* wurtzite BeO [P6_3mc], Cr(Be) center, net charge: -1, number of unpaired electrons: 5: PBEsol on-site force constant of Cr (softest direction) 11.8 eV/Å², on-site force constant of Cr (intermediate direction) 11.8 eV/Å², on-site force constant of Cr (stiffest direction) 15.9 eV/Å²
* polar orthorhombic (Pca21) ZrO2 with La on 6.25% of the cation sites and W on 3.12% of the cation sites, zero external stress, random alloy modelled by one Zr29La2WO64 SQS: r2SCAN+rVV10 (remark: not checked against measurements) lattice constant a 5.300 Å, lattice constant b 5.102 Å, lattice constant c 5.119 Å
* antipolar orthorhombic (Pbca) HfO2 doped with 3.12 cat.% Ca, charge-compensated by oxygen vacancies on 1.56% of the O sites, Hf31CaO63 SQS supercell, one configuration, matched to the polar phase's (001) plane at -3% biaxial strain, own lowest-energy orientation: r2SCAN+rVV10 effective coordination number of Ca 6.0, mean bond length of Ca 2.292 Å, effective coordination number of Hf 6.7, mean bond length of Hf 2.123 Å, effective coordination number of O 3.4, mean bond length of O 2.123 Å
* monoclinic HfO2, H(i)–O(i) complex, charge +1, on the O site with 3 Hf at 2.04 to 2.14 Å, atom: Hf with 8 O at 2.05 to 2.30 Å, 2.1 Å from the defect: r2SCAN ΔSCF (remark: such values missed their lab check, which had only other elements; the frozen core may make Hf's shifts 10 to 20% too large) core-level Hf 4f binding-energy shift (relative to the perfect crystal) 0.43 eV, initial-state part of the Hf 4f shift (relative to the perfect crystal) 0.46 eV, final-state (screening) part of the Hf 4f shift (relative to the perfect crystal) -0.03 eV
* A15 Mo3Al [Pm-3n]: r2SCAN+rVV10//rev-vdW-DF2 (remark: not checked against measurements) harmonic free energy of formation at 200 °C -0.237 eV/atom, harmonic free energy of formation at 300 °C -0.233 eV/atom, harmonic free energy of formation at 400 °C -0.230 eV/atom
* Mg and Zr co-doped wurtzite AlN (16.7% and 16.7% of cation sites, respectively), film orientation (0001), +2% biaxial strain, Al32Mg8Zr8N48 simulation cell, one quasi-random structure: r2SCAN+rVV10 (remark: this method missed its lab check) optical permittivity perpendicular to c 4.97, optical permittivity along c 5.20
* the reaction SiCl(CH3)3* → SiCl(CH3)2* + CH3* on Ru(0001): harmonic transition-state theory on optB88-vdW//rev-vdW-DF2 (remark: the same calculation in rev-vdW-DF2 missed its lab check on barriers; only an estimate, as no saddle converged; further bonds break past the saddle) log10 of the forward rate constant in s⁻¹ (200 °C) 0.4, log10 of the forward rate constant in s⁻¹ (300 °C) 2.2, log10 of the forward rate constant in s⁻¹ (400 °C) 3.5, log10 of the backward rate constant in s⁻¹ (300 °C, per site at unit coverages) -5.2, log10 of the reaction probability per collision from the gas (300 °C) -7.2
* rhombohedral perovskite LaAlO3, H(O) center: r2SCAN Bader charge of the H atom (defect charge +1) -0.76 e
* amorphous In-Ga-Zn-O (In:Ga:Zn = 2:2:1), Ga atom (bonded to 4 O; to 5 O without the defect; 3.70 Å from the defect) at interstitial H (charge -1; as H on metal; nearest metals Ga at 1.8 Å, Zn at 1.9 Å, In at 2.0 Å, Ga at 3.3 Å and Zn at 3.7 Å): r2SCAN (remark: not checked against measurements; a learned potential made the glass; usually not the lowest form at this charge; without the cell's charged background, about 0.2 eV higher per unit of positive charge; with the core hole its sign may differ) initial-state Ga 1s binding-energy shift (relative to its element's mean in the defect-free film) -0.25 eV, initial-state Ga 1s binding-energy shift (relative to the same atom without the defect) -0.19 eV
* amorphous-phase InGaZnO4, O atom (bonded to 2 In and 1 Ga; 3.39 Å from the defect) at interstitial H (charge -1; as H on metal; nearest metals In at 2.1 Å, In at 2.1 Å, Zn at 2.7 Å, Ga at 2.7 Å and In at 2.7 Å): HSE06 on r2SCAN geometries (remark: such values missed their lab check; a learned potential made the glass; usually not the lowest form at this charge) quadrupole coupling C_Q of ¹⁷O -4.17 MHz
* amorphous Ga-Zn oxide (Ga:Zn = 2:1), O atom (bonded to 2 Ga and 1 Zn; 2.33 Å from the defect) at an O vacancy (charge 0; the missing O was bonded to 3 Ga; nearest metals Ga at 1.4 Å, Ga at 1.6 Å, Ga at 2.3 Å, Zn at 3.2 Å and Ga at 3.3 Å): r2SCAN (remark: not checked against measurements; a learned potential made the glass; with the core hole its sign may differ) initial-state O 1s binding-energy shift (relative to its element's mean in the defect-free film) 0.06 eV, initial-state O 1s binding-energy shift (relative to the same atom without the defect) 0.38 eV
* gas-phase dissociative electron attachment e⁻ + BeMe2 → BeMe⁻ + CH3: CCSD(T)//ωB97X-D3(BJ) (remark: not checked against measurements) thermochemical threshold energy at 0 K 3.33 eV
* bare amorphous Al2O3 surface, reaction AlCl3(CO)2* + 3 H* (on O) → Al vacancy holding 3 H + AlCl3(CO)2(g) at a top Al atom (originally bonded to 3 O), 1.11 nm² slab cell: r2SCAN+rVV10 (remark: not checked against measurements; a state may be metastable; one patch of a glass that a learned potential made) desorption energy of the etch product 2.25 eV
* gaseous WCp(CO)(NO)⁻, doublet, anion of: carbonyl(cyclopentadienyl)(nitrosyl)tungsten: ωB97X-D3(BJ) Hirshfeld spin population on the carbonyl ligand 0.01, Hirshfeld spin population on the nitrosyl ligand -0.09
* HF attack on the germanium model cluster GeH2F-GeH3 with Ge–Ge bond rupture in aqueous solution, extra explicit waters: 3, etchant: 1 M, mechanism: associative: PBE0-D3(BJ)/SMD//B3LYP-D4 (remark: this method missed its lab check; in ωB97M-V/SMD it lies below a neighboring minimum, so is no barrier from that side) Gibbs energy of the first transition state relative to the separated reactants (Ge-F forms and 2 H transfers, 25 °C) 42.3 kJ/mol
* benzaldehyde adsorbed on amorphous SiO2 with 4.1 F per nm², intact molecule, surface coverage 0.69 nm^-2: r2SCAN+rVV10 (remark: one small patch, and a learned potential made the glass; the surface is metastable, as it has a lower form) shortest nonbonded distance from adsorbate C to surface O 2.73 Å, largest change in C-C bond length on adsorption -0.014 Å, largest change in C-O bond length on adsorption 0.010 Å
* reaction [Hf(OH)4(H2O)2] (distorted octahedral, S = 0) → [Hf(OH)4(H2O)] (trigonal bipyramidal, S = 0) in water, liquid water as the balancing species: ωB97M-V/SMD//B3LYP-D4 with no outer waters (remark: not checked against measurements) standard Gibbs energy change at 25 °C 10.7 kJ/mol
* an isolated pair of neutral Kr and Ru atoms, lowest electronic state found, relative to the separate atoms: scalar-relativistic CCSD(T) (remark: not checked against measurements) interaction energy (1.6 Å apart) 14.69 eV, interaction energy (1.8 Å apart) 6.299 eV, interaction energy (2 Å apart) 2.819 eV, interaction energy (2.4 Å apart) 0.758 eV, interaction energy (2.6 Å apart) 0.353 eV, interaction energy (2.8 Å apart) 0.165 eV
* CO2 adsorbate on the aluminum-terminated (001) face of θ-CuAl2: optB88-vdW//rev-vdW-DF2 (remark: the same calculation in rev-vdW-DF2 missed its lab check on binding energies) harmonic free energy of adsorption at 10 Pa (200 °C) -0.38 eV, harmonic free energy of adsorption at 10 Pa (300 °C) -0.13 eV, harmonic free energy of adsorption at 10 Pa (400 °C) 0.12 eV
* SiFN(CH3)2* → N(CH3)2* + SiF* on Si-terminated RhSi(011) (MnP-type, b < a < c): harmonic transition-state theory on optB88-vdW//rev-vdW-DF2 (remark: the same calculation in rev-vdW-DF2 missed its lab check on barriers; a lower minimum than the products' lies just after the saddle) log10 of the backward rate constant in s⁻¹ (300 °C, per site at unit coverages) 11.3
* SiClF* → SiF* + Cl* step on the Si-terminated IrSi(011) slab (axes b < a < c): harmonic transition-state theory on r2SCAN+rVV10//rev-vdW-DF2 (remark: the same calculation in rev-vdW-DF2 missed its lab check on barriers) log10 of the forward rate constant in s⁻¹ (200 °C) 7.5, log10 of the forward rate constant in s⁻¹ (300 °C) 8.5, log10 of the forward rate constant in s⁻¹ (400 °C) 9.1, log10 of the backward rate constant in s⁻¹ (300 °C, per site at unit coverages) 8.8
* Sb + Hf system (two neutral atoms in free space), lowest unrestricted SCF solution located: scalar-relativistic r2SCAN expectation value of S² (1.5 Å apart) 1.04, expectation value of S² (1.6 Å apart) 1.08, expectation value of S² (1.8 Å apart) 1.01, expectation value of S² (2 Å apart) 0.76, expectation value of S² (2.2 Å apart) 0.77, expectation value of S² (2.4 Å apart) 0.78
* Mo native oxide, modeled as a-MoO3 with 4.1 OH/nm², reaction BuSH → SBu* + H* (by S-H scission; BuSH = butanethiol), in-plane cell area 1.46 nm²: r2SCAN+rVV10 (remark: not checked against measurements; one patch of a glass that a learned potential made) reaction energy (from the separated reactants to the adsorbed products) -0.25 eV
* wurtzite Al0.750Mg0.125Hf0.125N, 180° domain wall, (11-20) wall plane, armchair 180° wall, one random site decoration, 240 sites: r2SCAN on r2SCAN+rVV10 geometries (remark: not checked against measurements) wall energy 258 mJ/m², mean barrier for the wall to move one step, held flat 195 mJ/m²
* sublimation Ga2(tBu)2(NEtMe)2Cl2(s) → Ga2(tBu)2(NEtMe)2Cl2(g), molecular solid, P-421c, 4 f.u. per primitive cell, assumed isostructural with the aluminum analogue: r2SCAN+rVV10//rev-vdW-DF2 (remark: the same calculation in rev-vdW-DF2 missed its lab check on differences between like compounds) static sublimation energy (no vibrations) 127.1 kJ/mol, sublimation enthalpy at 298 K (estimated as the static energy minus 2RT) 122.2 kJ/mol
* Nb [Im-3m], C–vacancy complex, C neighboring 6 Nb, incl. vacancy formation, μ_C from CH4 with H2 as product: RPBE on rescaled r2SCAN geometries (remark: not checked against measurements) solution energy (without zero-point energy) 2.83 eV, solution energy (with zero-point energy from r2SCAN) 2.29 eV
* clean (110) facet of W, reaction Mo(PhEt)2 → C16H19Mo* + H* (by C-H scission; Mo(PhEt)2 = bis(ethylbenzene)molybdenum) at a full inhibitor layer of acetylacetone (enol) (bound by Hacac → C5H7O2* + ½ H2; 2.7 per nm²), less one molecule per cell,, 1.48 nm² surface unit cell, gas-phase pressure of 10 Pa: transition-state theory on rev-vdW-DF2//r2SCAN+rVV10 (remark: not checked against measurements; with estimated vibrations) log10 of the reverse rate constant in s⁻¹ (250 °C) 3.4, log10 of the reaction probability per collision (250 °C) 0.0
* reaction SnFI(g) + e⁻ → SnF(g) + I⁻(g): B2GP-PLYP-D3(BJ)//ωB97X-D3(BJ) (remark: not checked against measurements) thermochemical threshold energy at 0 K -0.06 eV
* CaNiGe2 [Cmcm], r2SCAN structure, axes c < a < b: r2SCAN + Boltzmann transport with a constant relaxation time (remark: this method missed its lab check on Hall coefficients for a constant mean free path; a component's sign depends on the scattering that is assumed) ordinary weak-field Hall coefficient at 295 K (negative if electron-like) (field along a) 2.73 ×10⁻¹⁰ m³/C, ordinary weak-field Hall coefficient at 295 K (negative if electron-like) (field along b) 0.316 ×10⁻¹⁰ m³/C, ordinary weak-field Hall coefficient at 295 K (negative if electron-like) (field along c) 0.969 ×10⁻¹⁰ m³/C, ordinary weak-field Hall coefficient at 295 K (negative if electron-like) (averaged over directions) 1.34 ×10⁻¹⁰ m³/C
* Mg3Co2Ga7 [C2/c], r2SCAN structure, axes a < c < b: HSE06 + Boltzmann transport with a constant relaxation time (remark: the same calculation in r2SCAN missed its lab check on Hall coefficients for a constant mean free path; so anisotropic that a polycrystal's value can lie far from the mean) ordinary weak-field Hall coefficient at 295 K (negative if electron-like) (averaged over directions) 3.81 ×10⁻¹⁰ m³/C
* Sn + Hg system (two neutral atoms in free space), lowest electronic state found, classical scattering, repulsive part of the potential, vs. center-of-mass energy: scalar-relativistic MP2 (remark: not checked against measurements) momentum-transfer cross section (at 100 eV) 5.85 Å², momentum-transfer cross section (at 300 eV) 3.88 Å²
* zinc blende GaAs [F-43m], Sn(i) center, lowest-energy structure on the migration pathway: HSE06 (remark: a rival form or path lies close; the same calculation in r2SCAN missed its lab check) lowest principal value of the elastic dipole (positive if it expands the crystal) (charge +2, Fermi level at the valence band top) 15.1 eV, middle principal value of the elastic dipole (positive if it expands the crystal) (charge +2, Fermi level at the valence band top) 15.1 eV, highest principal value of the elastic dipole (positive if it expands the crystal) (charge +2, Fermi level at the valence band top) 15.4 eV